First-principles data

1. cubic ordered AlSb<sub>0.25</sub>As<sub>0.75</sub> (P-43m): PBE+D3(BJ) (remark: doubtful: it includes the strain energy of another functional's geometry) energy relative to the composition-weighted average of AlSb and AlAs in their F-43m forms 27.60 meV/atom
2. tetragonal ordered AlSb<sub>0.5</sub>As<sub>0.5</sub> (P-4m2): GGA-PBE energy relative to the composition-weighted average of AlSb and AlAs in their F-43m forms 34.37 meV/atom